formula  symmetry  system  functional  result  measured
bcc Ta  -  -  DFT (PBEsol)  lattice parameter a 3.284 Å; density 16.96 g/cm^3; nearest-neighbor distance averaged over all atoms 2.844 Å  a = 3.303 Å (cubic), density = 16600 kg/m³ (at STP)
orthorhombic ordered WS1.5Te0.5  Imm2, #44  +2.4% biaxial strain parallel to (010)  PBE+D3(BJ)  lattice parameter a 3.313 Å; lattice parameter b 25.59 Å; c 5.694 Å; density 8.138 g/cm^3; nearest-neighbor distance averaged over all atoms 2.474 Å; min. W–1NN distance 2.406 Å  -